First-principles data

According to r2SCAN, La₂Ir₄CuAs₃ (P-4m2) has a mean interband ε″ (800–2500 nm) of 23.
According to r2SCAN, TiRh₆Al₅ (Cmmm) has a mean interband ε″ (800–2500 nm) of 22.
At the r2SCAN level, Ta₄GeC₂ (Cmcm) shows a mean interband ε″ (800–2500 nm) of 49.
At the r2SCAN level, La₂Rh₂Al (Cmce) shows a mean interband ε″ (800–2500 nm) of 33.
According to r2SCAN, ScZr₃C₂S₂ (P3m1) has a mean interband ε″ (800–2500 nm) of 20.
According to r²SCAN+rVV10, Ba₂CuAuP₂ (P-6m2) has a mean interband ε″ (800–2500 nm) of 4.4.
According to r2SCAN, Sr₂Ir₂Cu (Immm) has a mean interband ε″ (800–2500 nm) of 22.
According to r2SCAN, SrCrNiAs₂ (I-4m2) has a mean interband ε″ (800–2500 nm) of 12.
According to r²SCAN+rVV10, Ba₂NiCuSb₂ (P-6m2) has a mean interband ε″ (800–2500 nm) of 12.
According to r2SCAN, ScRh₄Ge₆ (I-42m) has a mean interband ε″ (800–2500 nm) of 20.
At the r2SCAN level, Dy7Co4InGe12 (P4/m) shows a mean interband ε″ (800–2500 nm) of 27.
At the r2SCAN level, Co₂PdPtSi₂ (P4mm) shows a mean interband ε″ (800–2500 nm) of 16.